Calculated properties

trigonal Ca₃OTe₂ in P3̄m1 | rSCAN | theoretical lowest direct band-gap energy E_dir: 1.623 eV
monoclinic Ga₂Si₂O₇ in C2/m | PBEsol | atomic volume: 10.4 Å^3/atom
hexagonal SnInTi₄ in P6̄m2 | LDA | mean density of states in a window of roughly ±0.2 eV centred on E_F: 1.028 states/eV per atom
trigonal SnTiS₂Se₂ in P3̄m1 | r2SCAN+D3(BJ) | formation enthalpy: -0.94 eV/atom
cubic Cu₃Nb in Fm3̄m | SCAN | formation enthalpy: 0.09 eV/atom
C6H4F8N2O6 in P-1, at 2 GPa | HISS | theoretical lowest direct band-gap energy E_dir: 7.279 eV
tetragonal Au₂UB₂C in I4/mmm | MACE-MPA-0 (machine-learned potential) | formation enthalpy: 0.06 eV/atom
rhombohedral ordered Zn₀.₄Hg₀.₆S₀.₂Se₀.₈ in R3m | BEEF-vdW | formation enthalpy: -0.30 eV/atom
CoPt6Sn in P4/mmm | HSE06 (remark: doubtful: it includes the strain energy of another functional's geometry) | formation enthalpy: -0.46 eV/atom
monoclinic CoNbTa₂Zr₂ in C2/m, uniaxially strained by +1% along [001] | PET-OMAD-S (machine-learned potential) | atomic volume: 18.2 Å^3/atom
trigonal PtSn₂S₃Se₃ in P3m1, +1% axial strain along [11̄00] at fixed cross-section | HSE06+D3 | mean distance to the closest neighbouring atom: 2.549 Å | smallest first-neighbour distance of selenium: 2.483 Å | distance from Se to its farthest first-shell neighbor: 2.676 Å
monoclinic BiSnPdSb in Pm, in the NiSnBiSb lattice | HSE06 | mean density of states in a window of roughly ±0.2 eV centred on E_F: 0.380 states/eV per atom
rhombohedral Au₃Pt₄ in R3, in the Pt₄Cu₃ lattice | HSE06 | mean density of states in a window of roughly ±0.2 eV centred on E_F: 0.405 states/eV per atom
orthorhombic Ni₃RuCu₃Mo in Aem2 | HSE06 | mean density of states in a window of roughly ±0.4 eV centred on E_F: 0.593 states/eV per atom
rhombohedral ordered Ga₀.₂Sc₀.₈N in R3̄m | r2SCAN+rVV10 (remark: doubtful: it includes the strain energy of another functional's geometry) | formation enthalpy: -1.88 eV/atom
monoclinic HgAg₂Yb₃Ge₃ in Cm | r2SCAN | D_calc: 10.08 g cm⁻³ | mean distance to the closest neighbouring atom: 2.811 Å | cell length a: 14.30 Å | unit-cell edge length b: 8.533 Å | unit-cell parameter c: 7.180 Å | lattice angle β of the conventional cell: 119.9 °